Compound; System; Theory; Remark; Estimated asymptotic outward kinetic energy of HCl for an initial recoil energy of 0.4301 eV [eV]
monoclinic-phase HfO2 (-111), bare, then loaded with HCl at 10.7 per square nanometre; recoil ejection of HCl from the surface, kick along the outward normal to the group HCl as a whole, which has no covalent bonds to the surface and whose Cl lies 2.95 Å below the highest atom, 1.31 nm² cell at 0 K; r2SCAN molecular dynamics; "not checked against measurements; may be off, as the trajectory didn't conserve energy well"; 0.03